Calculated properties

Q: What does rVV10 give for ordered In0.625Ga0.375Te0.375Se0.625 (P1, #1) (remark: doubtful: the result may have an error that comes from the set-up or the analysis)?
A: The calculated occupied-unoccupied gap is 0.030 eV.

Task: estimate the optB86b-vdW result for a bismuth substitutional on cobalt in B20 CoSi (substitution level 1/16).
Answer: calculated occupied-unoccupied gap 0.000 eV